Calculated properties

We ran r2SCAN on a Ga vacancy near the interface of Al2SiO5 on GaN(0001) (6.1 Å into the GaN from interface 1, the Ga face, (0001), of GaN against Al2SiO5, at a site bonded to 4 N) (remark: one site in one model; a metastable level in HSE06; a broken-symmetry spin state; the same calculation in HSE06 missed its lab check) and found that its transition level above valence band of GaN (+1/0) is 0.11 eV.
We ran PBEsol on HSE06 geometries on a substitutional Sc impurity at the Ge site in rutile GeO<sub>2</sub> (P4<sub>2</sub>/mnm, #136) (charge 0, spin 1/2, about Cs symmetry, nucleus: O with 2 Ge at 1.82 to 1.84 Å and 1 Sc at 2.02 Å, 2.86 Å from the atom with the most spin, mean of 2 alike) (remark: the sign means little, as η is near 1) and found that its quadrupole coupling eQVzz/h of ¹⁷O is 5.34 MHz.
When an O atom (bonded to 3 In and 1 Ga; 3.96 Å from the defect) at an O vacancy holding one H (charge -1; as H on metal; the missing O was bonded to 2 In and 2 Zn; nearest metals Zn at 1.9 Å, In at 2.2 Å, In at 2.3 Å, Zn at 2.3 Å and Zn at 3.0 Å) in amorphous phase of In-Ga-Zn-O with 3:1:1 cation stoichiometry is calculated with r2SCAN (remark: such values missed their lab check; a learned potential made the glass; it may ionize in a larger cell; metals trap two of the electrons, and in HSE06 such forms are almost never as stable as charge +1), the quadrupole coupling C_Q of ¹⁷O is 3.28 MHz and the field-gradient asymmetry η is 0.03.
When an O atom (neighbours Ga at 1.90 Å (which has 4 O), Ga at 2.00 Å (3 O), Ga at 2.02 Å (3 O), In at 2.31 Å (6 O); 2.87 Å from the defect) at an O vacancy holding one H (charge -1; as H on metal; the missing O was bonded to 3 Ga; nearest metals Ga at 2.0 Å, Ga at 2.2 Å, Ga at 2.2 Å, Ga at 3.4 Å and In at 3.5 Å) in amorphous In-Ga oxide (In:Ga = 1:5) is calculated with HSE06 on r2SCAN geometries (remark: such values missed their lab check; a learned potential made the glass; it may ionize in a larger cell; metals trap two of the electrons, and in HSE06 such forms are almost never as stable as charge +1), the quadrupole coupling C_Q of ¹⁷O is -2.78 MHz and the field-gradient asymmetry η is 0.59.
When a Sn atom (bonded to 4 N, and to 2 Cu of the surface) of intact adsorbed Sn(NMe2)4 on bare Cu(111) (coverage 0.67 per nm²) is calculated with r2SCAN+rVV10 (remark: partly dissociated, with a bond stretched by over 18%; at best metastable, as a reacted form is lower), the shortest bond length Sn-N is 2.06 Å, the longest bond length Sn-N is 2.40 Å, the shortest bond length Sn-Cu (to the surface) is 2.70 Å, the longest bond length Sn-Cu (to the surface) is 2.71 Å and the height above the adsorbate-free surface's top heavy atom is 2.4 Å.
When chlorine-doped 2H-MoSe<sub>2</sub> (P63/mmc) at a doping level of 5.0×10²⁰ atoms/cm³ (1.56% Se-site substitution) (bulk layered material, dopants in the neutral charge state, periodically repeated, pristine-host r2SCAN+rVV10 cell, 3m point symmetry at the dopant site, without SOC) is calculated with LAK on r2SCAN+rVV10 geometries (remark: not checked against measurements; another form is close in energy, and other methods may prefer it; the mass is rough, as the band is strongly mixed), the band velocity relative to the undoped band's (corrected for the array's band folding, at the Fermi surface) is 0.89.
When a substitutional Nb impurity at the Ga site in CuAu-type InGaAs<sub>2</sub> (chemically ordered alloy, most stable configuration at every charge state) is calculated with DD-r2SCAN (remark: not checked against measurements), the lowest principal value of the elastic dipole (positive if it expands the crystal) (charge 0) is 2.6 eV, the middle principal value of the elastic dipole (positive if it expands the crystal) (charge 0) is 3.7 eV and the highest principal value of the elastic dipole (positive if it expands the crystal) (charge 0) is 3.7 eV.
When a Ga atom (bonded to 4 O; 3.59 Å from the defect) at an O vacancy (charge 0; the missing O was bonded to 1 In and 2 Ga; nearest metals Ga at 1.4 Å, Ga at 1.5 Å, In at 3.3 Å, In at 3.4 Å and Ga at 3.5 Å) in amorphous In-Ga-Zn oxide (In:Ga:Zn = 1:2:1) is calculated with LAK on r2SCAN geometries (remark: such values missed their lab check; a learned potential made the glass; includes a lasting rearrangement of the glass), the quadrupole coupling C_Q of ⁷¹Ga is 22.7 MHz.
We ran HISS on Hf replacing Ga near the interface of an amorphous HfO<sub>2</sub> layer on amorphous InGa<sub>3</sub>Zn<sub>2</sub>O<sub>8</sub> (0.7 Å into the amorphous InGa3Zn2O8 from interface 2, at a site bonded to 4 O, Fermi level at the VBM of amorphous InGa3Zn2O8, against hcp Hf and α-Ga) (remark: one site in one model; a hybrid's energy for a metal is a doubtful reference; not checked against measurements) and found that its formation energy (charge +1) is -7.43 eV.
When an O atom (neighbours Zn at 1.89 Å (which has 4 O), In at 2.02 Å (4 O), In at 2.11 Å (5 O); 3.56 Å from the defect) at an O vacancy holding one H (charge +1; as H on metal; the missing O was bonded to 1 In, 2 Ga and 1 Zn; nearest metals Ga at 1.8 Å, In at 2.0 Å, Ga at 2.6 Å, Zn at 3.1 Å and Ga at 3.2 Å) in amorphous phase of In-Ga-Zn-O with 3:2:1 cation stoichiometry is calculated with HSE06 ΔSCF on r2SCAN geometries (remark: not checked against measurements; a learned potential made the glass; without the cell's charged background, about 0.2 eV higher per unit of positive charge), the core-level O 1s binding-energy shift (relative to its element's mean in the defect-free film) is 0.09 eV.
When *NH<sub>3</sub> + *O → *NH<sub>2</sub> + *OH on the mixed Al/Ru-terminated RuAl(110) surface is calculated with RPBE//rev-vdW-DF2 (remark: the barrier may be too low, as DFT didn't follow the whole path), the activation barrier from the separately adsorbed reactants is 1.16 eV.
When an O atom (bonded to 3 Al at 1.78 to 1.89 Å; 3.2 Å from the defect's centre; 2.8 Å into the amorphous Al2O3 from the interface at the Si face (0001) of 4H-SiC) at an O vacancy (charge 0; 2.9 Å into the amorphous Al2O3 from the interface at the Si face (0001) of 4H-SiC) in a stack of Al<sub>2</sub>O<sub>3</sub>/4H-SiC(0001) stack is calculated with HSE06 ΔSCF (remark: atoms' shifts narrowly missed their lab check; one small model of the interface), the core-level O 1s binding-energy shift (relative to the mean line inside the amorphous Al2O3 without the defect) is -0.85 eV.
We ran r2SCAN ΔSCF on HSE06 geometries on a Hf atom (bonded to 6 O at 1.95 to 2.40 Å and 1 F at 2.43 Å; bonded to the added F; 2.2 Å into the amorphous HfO2 from the interface) at a Ge dangling bond (backed by three Ge) with added F (charge 0; at the interface) in a stack of HfO<sub>2</sub>/Ge(001) (remark: atoms' shifts narrowly missed their lab check; one small model of the interface; the frozen core made Hf's shifts 21% too large in test molecules) and found that its core-level Hf 4f binding-energy shift (relative to the mean line inside the amorphous HfO2 without the defect) is 0.60 eV.
When the vacancy–C complex (V<sub>Hf</sub>–C<sub>i</sub>) in HfAl (Cmcm, #63) is calculated with r2SCAN (remark: not checked against measurements; a lower pair with a displaced host atom isn't counted; only metastable, as the same atoms are lower as a pair), the formation energy relative to that of C's most stable site (extreme Hf-rich limit, where a native defect costs no energy) is 3.97 eV, the formation energy relative to that of C's most stable site (extreme Al-rich limit, where a native defect costs no energy) is 2.64 eV and the formation energy relative to that of C's most stable site (chemical potentials midway between their two extremes) is 3.30 eV.
We ran LAK on r2SCAN+rVV10 geometries on γ-InSe (R3m) with As on 3.12% of the Se sites (5.3×10²⁰ cm⁻³) (bulk layered crystal, periodic array of neutral dopants, site beside 3 In (in its layer's lower half, along z), at the undoped r2SCAN+rVV10 lattice, site symmetry 3m, no spin-orbit coupling) (remark: not checked against measurements; another form is close in energy, and other methods may prefer it) and found that its shift of the valence band edge on doping (aligned at the host's cores) is 0.147 eV, its spectral weight kept by the valence band edge is 89 %, its share of the valence band edge on As is 8.6 %, its shift of the conduction band edge on doping (aligned at the host's cores) is 0.057 eV, its spectral weight kept by the conduction band edge is 99 % and its share of the conduction band edge on As is 1.1 %.
We ran r2SCAN on the recoil ejection of Mo from the surface of (100) surface of molybdenum, initially bare, with 10.1 sulfur atoms added per square nanometer (Mo kicked along the outward surface normal, bonded to the surface by 9 Mo-Mo and 4 Mo-S bonds, 1.56 Å beneath the topmost atom, 0.79 nm² supercell, T = 0 K) (remark: this method missed its lab check on differences between elements' cohesive energies) and found that its frozen-atom removal energy (to take neutral Mo far away with every atom frozen) is 7.30 eV.
When Ge on Si's site next to interstitial Si in diamond cubic Si (Fd-3m) (net spin 1 μB at charge +1 and 0 μB at charge 0, in a metastable form at charge +1) is calculated with HSE06 + one-dimensional multiphonon theory (remark: it has rearranged away from the named sites; one charge is never the lowest (negative U); from an extrapolated curve; other routes probably dominate; such values missed their lab check badly, and real capture can be far faster), the direct multiphonon capture cross-section at 300 K (electron capture at charge +1) is 3.7e-18 cm², the direct multiphonon capture cross-section at 150 K (electron capture at charge +1) is 6.1e-21 cm², the direct multiphonon capture cross-section at 450 K (electron capture at charge +1) is 7.3e-17 cm², the direct multiphonon capture coefficient at 300 K (electron capture at charge +1) is 7.8e-11 cm³/s and the activation energy of the capture cross-section near 300 K (electron capture at charge +1) is 0.21 eV.
When a substitutional Mn impurity at the Ti site in tausonite (SrTiO<sub>3</sub>) is calculated with HSE06 (remark: this charge state isn't settled), the distance from the Mn atom to its nearest neighbour, O (charge -3) is 2.08 Å and the displacement of the Mn atom from the lattice site (charge -3) is 0.00 Å.
We ran r2SCAN on Ir diffusion by exchange with a vacancy in V<sub>2</sub>AlC (P6<sub>3</sub>/mmc, #194) (on the Al sublattice, in a pair with one Al vacancy) and found that its magnetic moment of Ir (at the transition state) is 0 μB, its relaxation volume (at the transition state) is -0.3 Å³, its shortest Ir-V distance (at the transition state) is 2.42 Å and its shortest Ir-Al distance (at the transition state) is 2.44 Å.
When randomly distributed substitutional Mg on Si sites in NiSi (Pnma, #62) (24% of Si sites, equivalent to 12.0 per 100 total lattice sites, no thermal vibrations, isotropic average) is calculated with PBEsol + Kubo-Greenwood (remark: a cell changed shape, which a film might not allow), the residual resistivity is 103 μΩ cm and the residual resistivity per defect concentration is 8.6 μΩ cm per % of sites.
We ran optB88-vdW//rev-vdW-DF2 on CH<sub>3</sub>(ads) on (Co,Si)-terminated CoSi(100) with CO(ads) already present at 3.4 nm⁻² (surface cell area 1.17 nm²) (remark: the same calculation in rev-vdW-DF2 missed its lab check on clean surfaces) and found that its adsorption energy (negative if bound) is -2.44 eV and its change in adsorption energy from the clean surface (positive if weaker) is -0.20 eV.
We ran RPBE//rev-vdW-DF2 on SiH<sub>2</sub>Cl<sub>2</sub>* → SiHCl<sub>2</sub>* + H* on Cl-precovered, Si-terminated Mo<sub>3</sub>Si(110) (8.9 Cl/nm²) (surface cell area 1.35 nm²) (remark: not checked against measurements; it may split as it lands; the layer rearranges into a higher form than its reference, and a lower one may exist) and found that its reaction energy (each species adsorbed separately) is 2.18 eV.
When a parallel-stacked MgBr<sub>2</sub> (top)/HfSe<sub>2</sub> (bottom) bilayer in the AbC BcA configuration (stacking listed bottom to top, anions in uppercase, layers strained to a common in-plane lattice constant) is calculated with HSE06-D3(BJ) on r2SCAN+rVV10 geometries (remark: not checked against measurements; sensitive to the layer spacing, which this method didn't relax), the energy relative to AbC AbC stacking is 13.06 meV per unit cell.
We ran LAK on r2SCAN geometries on an O atom (neighbours Ga at 1.82 Å (which has 4 O), Ga at 1.92 Å (5 O), Ga at 1.94 Å (4 O); 2.7 Å from the defect) at an O vacancy (charge 0; the missing O was bonded to 2 Ga and 1 Zn; nearest metals Zn at 1.5 Å, Ga at 1.6 Å, Ga at 1.8 Å, Ga at 3.1 Å and Ga at 3.3 Å) in amorphous ternary oxide containing gallium and zinc in a mole ratio of 2 to 1 (remark: such values missed their lab check; a learned potential made the glass) and found that its quadrupole coupling C_Q of ¹⁷O is 4.34 MHz and its field-gradient asymmetry η is 0.71.
When the Si–La complex (Si<sub>Zr</sub>–La<sub>Zr</sub>) in monoclinic ZrO<sub>2</sub> (P2<sub>1</sub>/c, #14) (charge state -1) is calculated with r2SCAN (remark: such values missed their lab check), the initial-state O 1s binding-energy shift from the perfect crystal (one atom 3.1 Å from the defect's centre, the lower in value of 2 sorts there) is -0.59 eV, the initial-state O 1s binding-energy shift from the perfect crystal (one atom 3.1 Å from the defect's centre, the higher in value of 2 sorts there) is -0.40 eV, the initial-state O 1s binding-energy shift from the perfect crystal (one atom 3.6 Å from the defect's centre, the lower in value of 2 sorts there) is -0.27 eV, the initial-state O 1s binding-energy shift from the perfect crystal (one atom 3.6 Å from the defect's centre, the higher in value of 2 sorts there) is 0.11 eV, the initial-state O 1s binding-energy shift from the perfect crystal (one atom 3.8 Å from the defect's centre) is -0.99 eV and the initial-state O 1s binding-energy shift from the perfect crystal (one atom 3.9 Å from the defect's centre) is -0.39 eV.
When the etch step *RuCl3 + *Cl → RuCl4(g) (the Ru is an adatom, and takes Cl from the terrace) on Ru(10-10) bearing 6.5 terrace Cl per nm² (0.92 nm² surface cell) is calculated with transition-state theory on rev-vdW-DF2//r2SCAN+rVV10 (remark: not checked against measurements; its electronic state is in doubt; r2SCAN+rVV10's magnetism here may be an artefact; the products lie above the transition state), the log10 of the rate constant of crossing the barrier in s⁻¹ (25 °C) is 4.1, the log10 of the rate constant of crossing the barrier in s⁻¹ (250 °C) is 7.6 and the log10 of the rate constant of crossing the barrier in s⁻¹ (600 °C) is 9.5.
When Co (P6<sub>3</sub>/mmc, #194) (sheared along [1-100] on the (0001) plane with hydrostatic pressure held at 8 GPa, remaining stresses relaxed, stress and strain referenced to the hydrostatically compressed crystal) is calculated with PBEsol, the true shear stress (at 14% shear strain) is 4.73 GPa.
When a lone Cu ad-atom on V(110) is calculated with r2SCAN+rVV10 (remark: this method missed its lab check on metal adatoms; the slab's magnetism may be an artefact), the adsorption energy from the free atom (negative if bound) is -3.854 eV.
When the third transition state in the aqueous oxidation of the Si-C bond of Si(OH)F2-CH2SiH3 (a cluster model of SiC or SiCO) by peracetic acid (3 further explicit waters, etchant at 1 mol/L, multistep oxidation; at this point: C-O forms, Si-C breaks and O-O breaks) is calculated with B3LYP-D4/C-PCM, the Si-C distance (bond to the leaving group) is 2.000 Å and the magnitude of the imaginary frequency is 563 cm-1.
We ran transition-state theory on r2SCAN+rVV10 on an individual Mg atom on the (0001) surface of Os (remark: this method missed its lab check on barriers; only a scale, as the barrier is under 3 kT) and found that its rate per path of hopping in the easiest direction (250 °C) is 2.8e+11 s⁻¹ and its rate per path of hopping in the easiest direction (400 °C) is 4.7e+11 s⁻¹.
We ran LAK on r2SCAN geometries on a metal with a share of the trapped electrons at an O vacancy (charge 0) in amorphous InGaZnO<sub>4</sub> generated with a cooling rate of 3 K/ps (remark: such values missed their lab check, which had only other elements; a learned potential made the glass; some sites may ionize in a larger cell; some sites include a lasting rearrangement of the glass) and found that its size of the quadrupole coupling C_Q of ¹¹⁵In (mean over 22 sites where that is In) is 267 MHz, its size of the quadrupole coupling C_Q of ¹¹⁵In (lowest of 22 sites where that is In) is 74 MHz, its size of the quadrupole coupling C_Q of ¹¹⁵In (highest of 22 sites where that is In) is 482 MHz, its scatter (1σ) of the size of the quadrupole coupling C_Q of ¹¹⁵In (over 22 sites where that is In) is 108 MHz, its size of the quadrupole coupling C_Q of ¹¹⁵In (mean over the 4 sites where it's bonded to 3 O) is 365 MHz and its size of the quadrupole coupling C_Q of ¹¹⁵In (mean over the 9 sites where it's bonded to 4 O) is 271 MHz.
We ran r2SCAN on Pt migration by the interstitial mechanism in TaN (P-62m) and found that its Bader charge of Pt (at the transition state) is -0.80 e, its magnetic moment of Pt (at the transition state) is 0 μB, its relaxation volume (at the transition state) is 23.7 Å³, its shortest Pt-N distance (at the transition state) is 1.99 Å and its shortest Pt-Ta distance (at the transition state) is 2.39 Å.